Calculated properties

According to MACE-MPA-0+D3(BJ) (machine-learned potential), Ruddlesden–Popper Sr3Ti2O7 [I4/mmm] (+1.5% biaxial strain in the (100) plane, other dimensions held) has a strain energy per atom of 6.067 meV per atom and a mean in-plane normal stress in the tension-positive convention of 4.769 GPa.